Q: What does derived from HSE06 and from an estimate of the branch point (r2SCAN+rVV10) give for TeO3 in No. 136?
A: The shifted height of the branch point above the conduction-band bottom is 0.63 eV.